When rhombohedral TaRh3 (R-3m) is calculated with r2SCAN, the perceptual lightness L* is 79, the color coordinate a* is 1, the yellowness (b*) is -6 and the CIELAB chroma C* is 6.
When hexagonal Ti5Sb3 (P63/mcm) is calculated with r2SCAN, the DOS at EF is 0.69 per eV per atom.
When monoclinic LaNiGa (P21/c) is calculated with r2SCAN, the perceptual lightness L* is 77, the color coordinate a* is 0.00, the yellowness (b*) is 0.00 and the CIELAB chroma C* is 0.00.
We ran r2SCAN+U on monoclinic BaV3O8 (P21/m) and found that its b-axis hole effective mass is 3.4 m0.
We ran HSE06 on rhombohedral Li4In3RhO8 (R-3m) and found that its bandgap calculated with spin–orbit coupling (SOC) is 3.66 eV.
When hexagonal YPt4In4 (P63/mmc) is calculated with r2SCAN, the Y 4d electron count per atom (filled states) is 2.0, the occupied Y 4d band center relative to the Fermi level is -2.90 eV, the Pt 5d electron count per atom (filled states) is 9.0, the occupied Pt 5d band center relative to the Fermi level is -3.35 eV, the In 5s electron count per atom (filled states) is 1.1 and the occupied In 5s band center relative to the Fermi level is -6.24 eV.
When tetragonal GdIrSi3 (I4mm) is calculated with r2SCAN, the plasma frequency is 3.77 eV, the Fermi velocity vF (rms) is 5.83 ×10⁵ m/s, the bulk resistivity × electron mean free path is 21.7 ×10⁻¹⁶ Ω m², the lowest free-carrier plasma energy is 3.42 eV, the maximum Drude plasma frequency is 3.94 eV and the ρ0λ along the best axis is 20.7 ×10⁻¹⁶ Ω m².
We ran r2SCAN on Zr3Ga2 (P4/mbm) and found that its Zr 4d contribution to N(EF) in states per eV per Zr atom is 0.88, its Ga 4s contribution to N(EF) in states per eV per Ga atom is 0.006 and its Ga 4p contribution to N(EF) in states per eV per Ga atom is 0.20.
We ran r2SCAN+rVV10 on C10H10N2O8S2Zn (P-1) and found that its N 2p electron count per atom (filled states) is 3.4, its mean energy of the filled nitrogen 2p states measured from the valence band edge is -6.31 eV, its H 1s electron count per atom (filled states) is 0.6, its mean energy of the filled hydrogen 1s states measured from the valence band edge is -6.07 eV, its Zn 3d electron count per atom (filled states) is 9.9 and its mean energy of the filled zinc 3d states measured from the valence band edge is -3.97 eV.
We ran r2SCAN on orthorhombic GdCuO3 (Pnma) and found that its shear modulus is 61.2 GPa, its E-modulus is 159 GPa, its Poisson's ratio ν is 0.30, its density is 7.69 g/cm3, its modulus of hydrostatic compression is 117 GPa and its universal anisotropy index A^U is 1.0.
When BaPd4Ge4 (I4/m) is calculated with r2SCAN, the average partial charge on barium by Bader partitioning is 1.31 e, the average partial charge on palladium by Bader partitioning is -0.47 e and the average partial charge on germanium by Bader partitioning is 0.14 e.
When monoclinic Ba3Sn2Ge4 (C2/m) is calculated with r2SCAN, the plasma frequency is 1.11 eV, the Fermi velocity vF (rms) is 4.72 ×10⁵ m/s, the bulk resistivity × electron mean free path is 207 ×10⁻¹⁶ Ω m², the lowest free-carrier plasma energy is 0.67 eV, the maximum Drude plasma frequency is 1.46 eV and the ρ0λ along the best axis is 131 ×10⁻¹⁶ Ω m².
We ran r2SCAN+rVV10 on monoclinic C13H9N5O5Zn (C2/c) and found that its ΔE(VB1–VB2) is 0.00 eV.
We ran r2SCAN on the 119Sn Mössbauer spectrum of monoclinic AgSnO(PO4) (C2/c) and found that its Sn Mössbauer shift δ (w.r.t. CaSnO3 or SnO2) is 0.02 mm/s, its tin quadrupole splitting Δ is 2.01 mm/s, its main component Vzz of the EFG tensor at Sn is -23.6 ×10²¹ V/m² and its (Vxx − Vyy)/Vzz at the Sn site is 0.42.
When orthorhombic Pd14CuSn (Amm2) is calculated with r2SCAN, the ρλ along the worst axis is 19.0 ×10⁻¹⁶ Ω m² and the spin polarization P of the electric current is 11 %.
When rhombohedral GaCr3HfSe8 (R3m) is calculated with r2SCAN, the shear modulus is 31.4 GPa, the E-modulus is 79.4 GPa, the Poisson's ratio ν is 0.26, the density is 5.86 g/cm3, the modulus of hydrostatic compression is 56.2 GPa and the universal anisotropy index A^U is 0.25.
When Zr6Co2Ag (Immm) is calculated with r2SCAN, the reflectance at a wavelength of 450 nm is 52 %, the reflectance at a wavelength of 550 nm is 54 %, the reflectance at a wavelength of 633 nm is 57 % and the reflectance at a wavelength of 650 nm is 58 %.
We ran r2SCAN+rVV10 shifted to the HSE06 gap on Fr2CaCl4 (I4/mmm) and found that its direct-transition absorption onset at α = 1 × 10⁴ cm⁻¹ is 6.25 eV, its computed optical absorption onset relative to Eg is 0.10 eV, its direct-transition absorption onset at α = 10 × 10⁴ cm⁻¹ is 7.10 eV, its 589 nm absorption coefficient due to k-conserving transitions is 0.00 per μm and its η_max of an ideal 0.5 μm thick solar cell (direct transitions only) is 0.0 %.
When LiTaO2 (P63/mmc) is calculated with r2SCAN, the cohesive energy including spin-orbit coupling is 6.27 eV per atom.
When monoclinic C11H11BrN2O2 (P21) is calculated with r2SCAN+rVV10, the V/N is 9.6 A^3/atom.
When monoclinic C12H10Li2O6 (C2/c) is calculated with HSE06, the computed Eg (direct) is 3.14 eV and the bandgap calculated with spin–orbit coupling (SOC) is 3.14 eV.
We ran r2SCAN on BaCa2Ag2 (P21/m) and found that its bulk modulus B0 is 26 GPa.
We ran r2SCAN+rVV10 on C14H14Zr (Cc) and found that its formation energy per atom is -0.02 eV per atom.
We ran r2SCAN on triclinic LaFeGe2 (P-1) and found that its DOS at EF is 0.41 per eV per atom.
When hexagonal Tb3Mn2C6 (P63/m) is calculated with r2SCAN, the V/N is 13.0 A^3/atom.
We ran r2SCAN on monoclinic Sr2Pd6GaGe (C2/m) and found that its average partial charge on strontium by Bader partitioning is 1.44 e, its average partial charge on palladium by Bader partitioning is -0.57 e, its average partial charge on gallium by Bader partitioning is 0.34 e and its average partial charge on germanium by Bader partitioning is 0.20 e.
When tetragonal Zr2Al (I4/mcm) is calculated with r2SCAN, the ⟨V_Bader⟩(Zr) is 20.1 Å^3 and the ⟨V_Bader⟩(Al) is 23.0 Å^3.
When orthorhombic Sc12Ni5Bi (Immm) is calculated with r2SCAN, the formation energy per atom is -0.40 eV per atom.
When Rb2HgNpCl6 (R3) is calculated with r2SCAN+U, the computed Eg (direct) is 1.93 eV and the bandgap calculated with spin–orbit coupling (SOC) is 1.83 eV.
We ran r2SCAN on rhombohedral Zr2AgC (R-3m) and found that its ρλ along the worst axis is 29.5 ×10⁻¹⁶ Ω m² and its spin polarization P of the electric current is -25 %.
We ran r2SCAN+U on tetragonal Ni2O(SO4) (I41/amd) and found that its unsigned quadrupole coupling constant (QCC) of S is 1.76 MHz and its max. NQR freq. (S) is 0.878 MHz.
When hexagonal RaPb3O4 (P-62c) is calculated with r2SCAN, the energy above the convex hull is 0.0 meV/atom, the cohesive energy of the solid is 4.31 eV per atom, the density is 8.65 g/cm3 and the formation energy E_f calculated with spin–orbit coupling (SOC) is -1.578 eV per atom.